DFT results

According to DD-r2SCANH, C6H8P2 (P2_1/c, no. 14) has a calculated energy gap of 2.84 eV.